First-principles data

Crystal; Space group; Case; Functional; Remark; Result
EuAuBi; P63/mmc; -; r²SCAN; -; max. atomic spin moment m_s 6.560 μB
AgCr₃S₈; C2/m; -; TASK; -; calculated E_g 0.0 eV
CoSb2-type iridium dinitride; -; -1.5% equibiaxial strain in (100); HSE06; -; volume per atom 9 Å³ per atom
Hf₂GaRbO₆; P4/mmm; at 10 GPa; LDA; -; calculated minimum direct band gap 1.693 eV
SrCdYTaO6; F-43m; -; r²SCAN; doubtful: two programs disagree under PBEsol; m_e* 0.85 mₑ
C₇Cl₉N; Fdd2; -; r2SCAN+D3(BJ); -; volume per atom 21 Å³ per atom
C₄H₁₂Br₄FeAs; F4̄3m; at 3 GPa; HSE06+D3; -; "a-axis lattice constant 10.39 Å; crystal density 3.022 g cm⁻³; mean NN distance 1.402 Å; shortest H nearest-neighbour distance 1.086 Å; first-shell H bond distance (max.) 1.086 Å; relative volume change -19.49 %"
ordered ScTa₀.₅Nb₀.₅O₄; Pnc2; -; MACE-MPA-0 (machine-learned potential); without LO-TO splitting; ω_max(Γ) 813 1/cm
WLiAgO₄; C2; C2 ordering; PBEsol; -; ΔE_f -1.5 eV/atom
ordered GeSe₀.₅Te₀.₅; -; atomically thin sheet; GW (G0W0@PBE); -; calculated E_g 0.8 eV
IrAgCu2Co4; P3m1; -; LDA; -; calculated E_g 0.0 eV
Au₂SrGeO₄; I222; -2% [010] uniaxial strain; PBEsol; -; "energy relative to the unstrained structure 2.197 meV atom⁻¹; σ (uniaxial, tension positive) -2.078 GPa"